WReS4 (space group Pm), two-dimensional crystal, 1L nanosheet by PBE+D3(BJ) => mean NN distance 2.395 Å, thickness d from the bottommost to the topmost atom 3.300 Å, unit-cell parameter a 3.116 Å, b 5.496 Å